First-principles data

freestanding (011)-oriented ZrO2 thin film 8 cation layers thick, cut from the ferroelectric orthorhombic Pca2_1 phase, polar axis c, with 3 H2O taken up on each face and 1 × (H⁺ taken off on the positive face and H⁺ added on the negative face) per 38 Å² cell by r2SCAN+rVV10 (remark: not checked against measurements; some molecules are loosely bound and turn easily; sensitive to the arrangement of H) -> vacuum level step across the film (positive-polarization side minus negative-polarization side) -0.72 eV
an O vacancy with added 2 H near the interface of amorphous HfO2 on monolayer MoS2, 1.1 Å into the amorphous HfO2 from interface 1 by HSE06+D3(BJ) (remark: one site in one model; the defect moves or rebonds away from this site; a lower structure may be missing; the passivant doesn't stay bonded at the defect; not checked against measurements) -> passivation energy relative to molecular H2, EF at mid-gap of single-layer MoS2, negative when exothermic -2.03 eV
amorphous indium-zinc oxide (1:1 In:Zn), In atom (bonded to 6 O; 3.49 Å from the defect) at an O vacancy (charge +2; the missing O was bonded to 2 In and 2 Zn; nearest metals In at 2.1 Å, In at 2.2 Å, Zn at 2.4 Å, Zn at 2.7 Å and Zn at 3.3 Å) by DFT (r2SCAN) (remark: not checked against measurements; a learned potential made the glass; without the cell's charged background, about 0.2 eV higher per unit of positive charge; with the core hole its sign may differ) -> initial-state contribution to the In 1s binding energy shift from the average over In atoms in the defect-free film -0.45 eV, initial-state In 1s core-level binding energy shift relative to the same atom in the defect-free structure -0.16 eV
niobium trialuminide (I4/mmm), D022 structure, in biaxial tension in (001), equal strains in the plane, free along its normal by RPBE -> average in-plane true stress at 0.8% biaxial strain 2.40 GPa, average in-plane true stress at 2% biaxial strain 5.67 GPa, average in-plane true stress at 4% biaxial strain 10.2 GPa, average in-plane true stress at 6% biaxial strain 13.9 GPa, average in-plane true stress at 8% biaxial strain 16.7 GPa, average in-plane true stress at 10% biaxial strain 18.8 GPa
trinickel aluminide (Pm-3m), L12 structure, in shear on (111) along [-1-12], other stresses relaxed by DFT (PBEsol) -> net magnetic moment of the 4-atom cell under a shear strain of 0% 0.72 μ_B, net magnetic moment of the 4-atom cell under a shear strain of 1.4% 0.72 μ_B, net magnetic moment of the 4-atom cell under a shear strain of 3.5% 0.70 μ_B, net magnetic moment of the 4-atom cell under a shear strain of 7% 0.64 μ_B, net magnetic moment of the 4-atom cell under a shear strain of 10.5% 0.54 μ_B, net magnetic moment of the 4-atom cell under a shear strain of 14% 0.42 μ_B
cadmium telluride (F-43m), H_i at the 30° Te-core Shockley partial, Burgers vector 1/6⟨112⟩, line along ⟨110⟩, glide plane (111), lowest core structure found, one defect per 18.5 Å of line by DFT (r2SCAN) -> shortest interatomic distance from H in the bulk crystal (charge state +1) 1.67 angstrom, Löwdin partial charge of H in the bulk for the +1 charge state -0.06 e
1T-PtS2 (monolayer, free-standing), defect: Pt adatom by dielectric-dependent range-separated hybrid r2SCAN (remark: at one charge the adatom has sunk in, nearly as a split interstitial; the defect holds the carrier little better than the perfect sheet does; such values missed their lab check) -> transition level ε(-/2-) measured from the VBM 3.36 eV, transition level ε(-/2-) measured down from the CBM -0.20 eV, charge-state transition energy E(-1/-2) on the absolute vacuum scale -3.90 eV
amorphous InGaZnO4 (cooled at 3 K/ps), O atom (of a hydroxyl; neighbours Ga at 2.04 Å (which has 5 O), Zn at 2.16 Å (5 O), In at 2.18 Å (6 O); H at 1.001 Å; 1.0 Å from the defect) at interstitial H (charge +1; as a hydroxyl; nearest metals Zn at 2.3 Å, Ga at 2.4 Å, Zn at 2.4 Å, In at 2.6 Å and Zn at 2.7 Å) by r2SCAN with a full core hole (remark: such values missed their lab check; a learned potential made the glass) -> shift in the O K-edge absorption threshold with respect to the same atom without the defect 1.66 eV, O K-edge XANES centroid shift (same atom, with defect minus without) 1.10 eV
fluorinated cubic bixbyite Y2O3(111) (initial bridging F density 3.1 nm⁻²) at an adsorbed HF coverage of 1.0 nm⁻², 1.94 nm² cell by r2SCAN+rVV10 (remark: from a provisional projection) -> ICOHP(F-Y), mean for added F bonded to 3 Y -2.22 eV, mean ICOBI per F–Y bond, added F with 3 Y neighbours 0.24
SrTiO3 (Pm-3m), cleavage on the (110) plane, cubic perovskite structure, a cut that shares one atomic plane's atoms between the two sides, with O outermost on both sides by DFT (r2SCAN) (remark: in r2SCAN the structure is unstable, or nearly so, even before it's strained; this cut was chosen for its relaxed work, and a flat one may break fewer bonds) -> cohesive stress at a rigid separation of 1.05 Å 24.6 GPa, cohesive stress at a rigid separation of 1.4 Å 17.3 GPa, cohesive stress at a rigid separation of 1.9 Å 9.20 GPa, cohesive stress at a rigid separation of 2.6 Å 3.55 GPa, cohesive stress at a rigid separation of 3.6 Å 0.98 GPa
Zn2SnO4 (P4122) with Ti on 6.25% of the Sn sites (7.7×10²⁰ cm⁻³), periodic array of neutral dopants, at the undoped r2SCAN lattice, no spin-orbit coupling by DFT (r2SCAN) (remark: not checked against measurements) -> conduction electron group velocity as a fraction of the undoped band's at the filling level for one electron per dopant atom, corrected for folding by the dopant superlattice 0.97, unfolded conduction-band spectral weight at the Fermi level expected for one electron per dopant 95 %, Ti character of the CB (at EF for 1 e⁻ per dopant) 2.0 %, wavefunction weight of the undoped conduction band on the replaced atom, at the nominal Fermi level for one electron per impurity atom 1.3 %
OH-terminated α-cristobalite SiO2(101) bearing 4.9 single Si–OH groups per square nanometer, C atom (in C7H19HfN2O; bonded to 3 H and N; 3.9 Å above the adsorbate-free surface's top heavy atom) of the adsorbed product of the step O-Hf(NEtMe)3* + MeOH → O-Hf(NEtMe)2(OMe)* + HNEtMe (earlier: Hf(NEtMe)4 binds at O-H and loses NEtMe as HNEtMe), coverage 0.61 per nm² by HSE06 ΔSCF on r2SCAN+rVV10 geometries (remark: not checked against measurements; the product may have lower forms) -> core-level shift of C 1s, referenced to C bonded to 3 H and N in isolated Hf(NEtMe)4, mean of 4 such atoms -0.22 eV